Computed values

alpha-molybdenum trichloride by HSE => calculated band gap 3.38 eV
Y2CoGa3 in No. 8 by N12 => calculated band gap 0.00 eV
TiTaMnPt in F-43m by rMS-RPBEl => calculated band gap 0.00 eV
In2Al2N3P in C2 by GW (G0W0 from HSE06) => calculated band gap 1.61 eV
LiRh2Al in No. 225, cell parameters taken from MnRh2Al by r2SCAN+SOC => calculated band gap 0.00 eV
Ga4AlP3As2 in No. 44 by HSE => calculated band gap 1.96 eV
Sr2PtSe in No. 123, cell parameters taken from Ba2PtSe by GGA-PBEsol => calculated band gap 1.09 eV
SrCa3Ag6Al2 in No. 160 by HSE => calculated band gap 0.00 eV
trigonal BaSi2 in P-3m1, -1.6% uniaxial strain along [11-20] by HSE => calculated band gap 0.00 eV; vs measured: unstrained BaSi2 (Pnma): band gap 1.3 eV
TaMo3Se7Te in No. 156, P = 4.5 GPa by optB86b-vdW => calculated band gap 0.00 eV
Ti8Fe2ZnCd in No. 139, under uniaxial strain of +1.5% in the [001] direction by HSE => calculated band gap 0.00 eV
Sc3GaN4 in Cmmm by HSE => calculated band gap 1.59 eV
Nb2Pd in Fmmm, +1% biaxial strain in the (100) plane, other dimensions held by r2SCAN+rVV10 => calculated band gap 0.00 eV
Hf2ZnGa3 in No. 166 by HSE12s+SOC => calculated band gap 0.00 eV
scheelite SrWO4 in I41/a by HSE => calculated band gap 5.48 eV
normal spinel magnesium aluminum oxide, uniaxially strained by +1.6% along [110], zero transverse strain by AM05 => calculated band gap 5.13 eV